When Cl at the Σ5 (310)[001] symmetric tilt grain boundary in fcc Ir (one solute atom per 0.94 nm²) is calculated with RPBE (remark: the same calculation in r2SCAN missed its lab check), the energy change on moving the solute from a substitutional site in bulk Ir to the most stable segregation site is -2.13 eV.